Computed values

Formula	System	Functional	Remark	Charge state stable throughout the band gap of amorphous In3GaZn2O8 [e]
interstitial Zn near the interface of amorphous HfO2 on amorphous In3GaZn2O8	7.0 Å into the amorphous In3GaZn2O8 from interface 2, bonded to 4 O at charge +2	r2SCAN meta-GGA	one site in one model; shallow levels aren't counted	2
Ga on Al's site near the interface of amorphous Al2O3 on amorphous In3GaZn2O8	0.3 Å into the amorphous In3GaZn2O8 from interface 1, at a site bonded to 5 O	HSE06 hybrid DFT	one site in one model; shallow levels aren't counted	0.00